compound & case & method & remark & result \\
\hline
O vacancy with added N near the amorphous Al₂O₃/amorphous InGaZnO₄ interface & depth in a-InGaZnO₄ = 1.6 Å, relative to interface 2 & r2SCAN & one site in one model; a metastable level in HSE06; the glass itself may hold the carrier; includes a wider rearrangement of the stack; the same calculation in HSE06 missed its lab check & (+2/+1) charge transition level above the VBM of amorphous InGaZnO₄ 0.66 eV \\
isolated neutral Co–Bi diatomic system & lowest-energy electronic solution found, vs. two non-interacting atoms & scalar-relativistic Hartree-Fock & not checked against measurements & interaction energy at a separation of 0.8 Å 501.4 eV; interaction energy at a separation of 0.9 Å 314.3 eV \\